First-principles data

Within r2SCAN+rVV10, monoclinic Mg2CrV2O6 in C2 is found to have a magnetic moment per atom of 0.18 μB per atom.